Computed values

With PBEsol, we obtain for perovskite SrTiO3 ((110) film at -3% biaxial strain, space group Imm2, pseudocubic axes a ≤ b) (remark: not checked against measurements) a lattice constant a of 3.877 Å, a lattice constant b of 3.877 Å, a lattice constant c of 3.776 Å, a volume per formula unit of 56.68 Å³, a mean bond angle at the anions that join octahedra of 167.4 degrees and a largest deviation of a cell angle from 90° of 2.9 degrees.

In experiments on Mo1 N1 Ta1 (P4/nmm), a = 3.081, c = 7.8 Å (Z phase, filled θ-CuTi type). With r2SCAN, we obtain for Mo1 N1 Ta1 (P4/nmm, No. 129) (remark: the lattice has imaginary phonons at 295 K in one or more functionals) a lattice constant a of 3.078 Å and a lattice constant c of 7.815 Å.